Computed values

Task: estimate the LAK on r2SCAN geometries result for an In atom (bonded to 5 O; 3.03 Å from the defect) at an O vacancy holding two H (charge +2; as one H on metal and a hydroxyl; the missing O was bonded to 2 In, 1 Ga and 1 Zn; nearest metals Zn at 2.0 Å, In at 2.2 Å, In at 2.3 Å, Ga at 2.5 Å and In at 3.4 Å) in amorphous In-Ga-Zn-O (In:Ga:Zn = 1:2:1) (remark: such values missed their lab check, which had only other elements; a learned potential made the glass).
Answer: ¹¹⁵In nuclear quadrupole coupling constant (C_Q) -237 MHz